Q: What does PW6B95-D3(BJ)//ωB97X-D3(BJ) give for the gas-phase protolysis TaBr5 + N2H4 → Ta(NH2NH)Br4 + HBr (remark: the same calculation in ωB97M-V missed its lab check on activation energies)?
A: The ΔH$_{TS}$ (298 K, singlet, step 1 of 2, vs. separated reactants) is -27.8 kJ/mol.

Task: estimate the r2SCAN-D4//ωB97X-D3(BJ) result for the gas-phase dissociative electron attachment e⁻ + IrCp(PH3) → Ir(PH3) + Cp⁻ (remark: not checked against measurements).
Answer: E$_{th}$ (thermochemical, 0 K) 1.59 eV

Task: estimate the r2SCAN+rVV10//rev-vdW-DF2 result for SiHI/NbSi$_{2}$(10-12) (Si-terminated) (remark: the same calculation in rev-vdW-DF2 missed its lab check).
Answer: E$_{f}$ [SiH$_{4}$(g)/HI(g)/H$_{2}$(g) reference] -1.78 eV

Task: estimate the ωB97X-D3(BJ) result for gaseous Ru(CO)4(N2)⁺ (doublet, cation of: tetracarbonyl(dinitrogen)ruthenium).
Answer: r(Ru-C) (center to ligand) 1.997 Å, r(Ru-N) (center to ligand) 2.286 Å, smallest C–Ru–C valence angle 90 degrees, maximum C-Ru-C angle 173 degrees and θ(C–Ru–N) 94 degrees

Task: estimate the LAK on r2SCAN geometries result for an O atom (bonded to 1 In, 1 Ga and 2 Zn; 3.61 Å from the defect) at interstitial H (charge -1; as a hydroxyl; nearest metals Zn at 2.6 Å, Zn at 2.6 Å, Ga at 2.6 Å, Ga at 2.6 Å and In at 2.9 Å) in amorphous In-Ga-Zn-O (In:Ga:Zn = 1:1:2) (remark: such values missed their lab check; a learned potential made the glass; metals trap two of the electrons, and in HSE06 such forms are almost never as stable as charge +1; includes a lasting rearrangement of the glass).
Answer: ¹⁷O quadrupole coupling constant (C_Q) 3.81 MHz

Task: estimate the LAK on r2SCAN geometries result for an O atom (bonded to 2 In and 1 Ga; 3.39 Å from the defect) at interstitial H (charge -1; as H on metal; nearest metals Ga at 1.6 Å, Ga at 2.5 Å, In at 2.7 Å, Ga at 2.9 Å and Ga at 3.4 Å) in amorphous In-Ga-Zn oxide (In:Ga:Zn = 1:4:1) (remark: such values missed their lab check; a learned potential made the glass; usually not the lowest form at this charge).
Answer: ¹⁷O quadrupole coupling constant (C_Q) 4.89 MHz

Task: estimate the BEEF-vdW on rev-vdW-DF2 geometries result for an ordered monolayer of the amine C10H6F17N (R-NH2 → RNH2*, R = 1H,1H,2H,2H-perfluorodecyl) on bare Mo(110) substrate (coverage 3.58 molecules nm⁻², 1 per surface cell) (remark: not checked against measurements).
Answer: SAM formation energy per molecule vs the unfunctionalized surface and gas-phase precursor (negative if exothermic) -1.61 eV and substrate work function before coating 4.79 eV

Q: What does r2SCAN meta-GGA give for the coherent interface of C54 TiSi2(001) with Al-terminated α-Al2O3(0001) (matched at 1:1 surface cells, rotated by 0.1°, Al2O3 strained by 0.4% and -0.2%, with a the shortest axis and c the longest) (remark: an idealized interface; a lower structure may exist; the interface was relaxed in a higher electronic state)?
A: The r$_{min}$(Si–Al) across the interface is 2.51 Å, the r$_{min}$(Si–O) across the interface is 2.80 Å, the r$_{min}$(Ti–Al) across the interface is 2.86 Å and the r$_{min}$(Ti–O) across the interface is 2.15 Å.

Q: What does CCSD(T)//ωB97X-D3(BJ) give for the electron-induced dipolar dissociation of gaseous IrO$_{2}$I$_{2}$ into O⁻ and IrOI$_{2}$⁺ (remark: not checked against measurements; some of this molecule's thresholds have a large triples correction; a ground state's spin is unsure)?
A: The E$_{th}$ (thermochemical, 0 K) is 10.72 eV.

Q: What does DFT (PBEsol) give for P substitution for Ni at the coincidence-lattice interface between NiAl(110) and O-terminated α-quartz SiO$_{2}$(0001) (solute coverage 1 atom per 1.74 nm², 15:8 coincidence cell, 30° rotation, SiO$_{2}$ strained 2.9% and 0.8%) (remark: the same calculation in r2SCAN missed its lab check; an idealized interface, with no sites tried inside the SiO2; the partner has distorted; the fracture surfaces are metastable; the conductor would break within itself first; the bare oxygen-rich face may have a lower form)?
A: The Rice-Wang change in work of separation per solute atom, solute on the NiAl fracture surface (negative if embrittling) is -0.21 eV.

Q: What does r2SCAN meta-GGA give for a Zn atom (bonded to 4 O; 3.23 Å from the defect) at interstitial H (charge +1; as a hydroxyl; nearest metals Zn at 2.3 Å, Zn at 2.4 Å, Ga at 2.5 Å, Zn at 2.5 Å and Zn at 2.6 Å) in amorphous GaZnO_x (Ga/Zn = 1/2) (remark: such values missed their lab check; a learned potential made the glass)?
A: The nuclear quadrupole coupling constant C_Q of ⁶⁷Zn is 11.9 MHz and the asymmetry parameter η of the electric field gradient tensor is 0.69.

Q: What does r2SCAN meta-GGA give for a freestanding 1.07 nm thick membrane with (111) surface orientation, made of AlNi in Pm-3m (thickness 13 atomic layers, two Al-terminated surfaces, plus an ordered top-side N adlayer, areal density 7.1 at./nm²)?
A: The DOS at E$_{F}$ per conductor atom is 0.445 states/(eV atom).

Q: What does ωB97X-D3(BJ) give for gaseous Ni(EtCp)H (name: (ethylcyclopentadienyl)hydridonickel)?
A: The length of the shortest bond between central Ni and ligand C is 2.163 Å, the max. central atom-ligand distance d(Ni-C) is 2.196 Å, the r(Ni-H) (center to ligand) is 1.540 Å and the EtCp-Ni-H angle is 145 degrees.

Q: What does optB88-vdW//rev-vdW-DF2 give for the reaction CH4* → CH3* + H* on Al-terminated Al3Ti(110) (remark: the same calculation in rev-vdW-DF2 missed its lab check)?
A: The activation energy from the adsorbed reactant is 1.71 eV and the transition-state energy referenced to the vapour-phase reactant is 1.55 eV.

Task: estimate the PBE0-D4//rev-vdW-DF2 result for solid-phase Si$_{2}$I$_{6}$ (molecular crystal, space group R-3, Z = 1 in the primitive cell) (remark: the same calculation in rev-vdW-DF2 missed its lab check on differences between like compounds).
Answer: sublimation energy excluding zero-point and thermal contributions 132.2 kJ/mol, Δ$_{sub}$H at 298 K 127.3 kJ/mol and D4 term of the sublimation energy excluding zero-point and thermal effects 141.7 kJ/mol

Task: estimate the HSE06 on r2SCAN geometries result for an In atom (neighbours O at 2.12, 2.13, 2.19, 2.22 and 2.26 Å; nearest metal Ga at 2.98 Å; 2.14 Å from the defect) at an O vacancy (charge +1; the missing O was bonded to 3 In; nearest metals In at 2.1 Å, In at 2.1 Å, In at 2.1 Å, Ga at 3.5 Å and In at 3.8 Å) in amorphous In-Ga-Zn-O (In:Ga:Zn = 3:1:1) (remark: not checked against measurements; a learned potential made the glass; this method's Ga and In couplings were 30 to 70% too small in two measured radicals; the isotropic part lacks core polarization; this form is never the stable one in HSE06).
Answer: ¹¹⁵In hyperfine tensor average (A$_{xx}$ + A$_{yy}$ + A$_{zz}$)/3 783 MHz, weakest principal hyperfine coupling to the indium-115 nucleus 751 MHz, intermediate-magnitude principal value of the ¹¹⁵In hyperfine tensor 754 MHz and ¹¹⁵In hyperfine coupling tensor principal component (largest in magnitude) 845 MHz

Q: What does r2SCAN+rVV10 give for monoclinic HfO$_{2}$, space group P21/c, doped with calcium (6.25% of cation sites) and containing 3.12% compensating oxygen vacancies (0 GPa, Hf$_{30}$Ca$_{2}$O$_{62}$ quasirandom supercell, single configuration) (remark: not checked against measurements)?
A: The pseudocubic short-axis length is 5.123 Å, the median of the three pseudocubic lattice parameters is 5.173 Å and the longest pseudocubic lattice parameter is 5.298 Å.

Task: estimate the ωB97X-D3(BJ) result for gaseous CF3COF⁻ (doublet, anion of: trifluoroacetyl fluoride).
Answer: zero-point energy E$_{ZP}$ 0.638 eV, min. harmonic vib. freq. 78 cm⁻¹ and highest vibrational frequency in the harmonic approximation 1596 cm⁻¹

Task: estimate the vdW-DF2 result for MoO$_{2}$Cl$_{2}$ on unpassivated, bare Al(111) (associative (non-dissociative) adsorption at 0.91 nm⁻²) (remark: the slab relaxes otherwise than in r2SCAN+rVV10; partly dissociated, with a bond stretched by over 18%; at best metastable, as a reacted form is lower in r2SCAN+rVV10).
Answer: shortest adsorbate–surface Mo–Al distance 2.54 Å

Task: estimate the PBEsol on r2SCAN+rVV10 geometries result for anatase TiO$_{2}$ with 3 Sc_Ti + 1 Sc_i per 16 f.u. (minimum-energy configuration among those examined, symmetry P1, at zero applied stress, ideal anatase axes ordered a ≤ b) (remark: not checked against measurements).
Answer: mean Ti Born charge Z* parallel to a 6.22 e, mean Born charge of titanium in the b direction 5.88 e, mean Z*$_{cc}$(Ti) 5.37 e, mean Sc Born charge Z* parallel to a 4.26 e, mean Born charge of scandium in the b direction 4.18 e and mean Z*$_{cc}$(Sc) 3.97 e

Q: What does CCSD(T)-corrected RPA+rSE//r2SCAN+rVV10 give for SiMe3Cl adsorbed on α-cristobalite SiO2(101) with 4.9 single silanols per nm² (associative (non-dissociative) adsorption at 0.61 nm⁻²) (remark: not checked against measurements; the cluster correction is less sure than usual)?
A: The adsorption energy (negative if bound) is -0.47 eV.

Q: What does HSE06 on r2SCAN geometries give for an O atom (bonded to 4 In; 2.87 Å from the defect) at interstitial H (charge +1; as a hydroxyl; nearest metals In at 2.6 Å, In at 2.8 Å, In at 2.9 Å, In at 3.2 Å and In at 3.3 Å) in am-In$_{2}$O$_{3}$ (remark: such values missed their lab check; a learned potential made the glass)?
A: The ¹⁷O quadrupole coupling constant (C_Q) is -2.28 MHz.

Task: estimate the ωB97M-V//ωB97X-D3(BJ) result for the gas-phase dissociative electron attachment e⁻ + BHEt → BH + C2H5⁻ (remark: not checked against measurements).
Answer: E$_{th}$ (thermochemical, 0 K) 3.64 eV

Task: estimate the rev-vdW-DF2//r2SCAN+rVV10 result for the reaction Sc* + 3 F* + 2 HCl(g) → Sc vacancy + ScFCl2(g) + 2 HF(g) at a top Sc atom (originally bonded to 5 F) on ScF3(100) at its fivefold site (1.62 nm² cell) (remark: r2SCAN+rVV10 missed its lab check on which materials etch; the vacancy's form may be peculiar to r2SCAN+rVV10).
Answer: ΔE$_{overall}$ per atom removed 5.38 eV

Task: estimate the DD-r2SCAN result for H$_{\mathrm{i}}$-H$_{\mathrm{i}}$ in theta-Al$_{2}$O$_{3}$ in C2/m (global-minimum configuration found for each charge state) (remark: not checked against measurements).
Answer: lowest eigenvalue of the elastic dipole tensor in charge state 0 (positive for lattice expansion) 5.7 eV, intermediate principal elastic dipole component, charge 0 (sign convention: positive = expansive) 6.6 eV and largest principal value of the elastic dipole tensor in charge state 0 (positive for lattice expansion) 11.3 eV

Q: What does RPBE give for an unsaturated bond on Si coordinated by three O atoms close to where nitrided SiO$_{2}$ meets the Si(110) surface (6.1 Å into the amorphous SiO2 from interface 1, total charge 0, reaction: Si• + H2 → Si-H + H) (remark: one path at one site in one model; the same calculation in HSE06 missed its lab check)?
A: The relative energy of the initial state (zero: separated neutral dangling bond and H$_{2}$ gas molecule) is 0.15 eV, the apparent activation energy relative to the separated neutral dangling bond and gas-phase H$_{2}$ is 0.70 eV, the final-state energy relative to the isolated neutral dangling bond and gas-phase H$_{2}$ is 0.68 eV and the reaction energy referenced to isolated reactants, with the products fully separated is 0.55 eV.

Q: What does r2SCAN+rVV10//rev-vdW-DF2 give for CH$_{2}$CC(O)CCHCHC* dissociation to CHCC(O)CCHCHC* + H* at the (111) surface of iridium (remark: the same calculation in rev-vdW-DF2 missed its lab check)?
A: The activation energy from the adsorbed reactant is 0.36 eV.

Task: estimate the B2GP-PLYP-D3(BJ)//ωB97X-D3(BJ) result for dissociative electron attachment to gas-phase MnBr(CO)4 yielding Mn(CO)4⁻ + Br (remark: not checked against measurements; the double hybrid and the other functionals disagree).
Answer: E$_{th}$ (thermochemical, 0 K) -0.06 eV

Task: estimate the PBE0-D3(BJ)//ωB97X-D3(BJ) result for dissociative ionization of gas-phase SiF(OH) by electron impact to give Si(OH)⁺ + F + 2e⁻ (remark: not checked against measurements).
Answer: E$_{th}$ (thermochemical, 0 K) 13.09 eV

Q: What does optB88-vdW//rev-vdW-DF2 give for CO2 adsorbed on Rh(111) (remark: the same calculation in rev-vdW-DF2 missed its lab check on binding energies)?
A: The ΔG$_{ads}$ (harmonic approximation, 200 °C, 10 Pa) is 0.71 eV, the ΔG$_{ads}$ (harmonic approximation, 300 °C, 10 Pa) is 0.90 eV and the ΔG$_{ads}$ (harmonic approximation, 400 °C, 10 Pa) is 1.08 eV.

Task: estimate the r2SCAN meta-GGA result for a Zn atom (bonded to 5 O; 3.04 Å from the defect) at interstitial H (charge +1; as a hydroxyl; nearest metals Ga at 2.4 Å, Zn at 2.5 Å, In at 2.9 Å, Zn at 2.9 Å and Zn at 3.0 Å) in reduced-density amorphous InGaZnO$_{4}$ (ρ = 5.24 g cm⁻³) (remark: such values missed their lab check; a learned potential made the glass; includes a lasting rearrangement of the glass).
Answer: nuclear quadrupole coupling constant C_Q of ⁶⁷Zn -20.3 MHz and asymmetry parameter η of the electric field gradient tensor 0.59

Task: estimate the harmonic transition-state theory on optB88-vdW//rev-vdW-DF2 result for SiHOH* dissociation to OH* + SiH* on Mo$_{5}$Si$_{3}$(110)-Si (remark: the same calculation in rev-vdW-DF2 missed its lab check on barriers).
Answer: log10 of the forward rate constant in s⁻¹ at 200 °C 2.6, log10 of the forward rate constant in s⁻¹ at 300 °C 4.3, log10 of the forward rate constant in s⁻¹ at 400 °C 5.4 and log10 of the backward rate constant in site⁻¹ s⁻¹ at 300 °C and unit coverages 5.8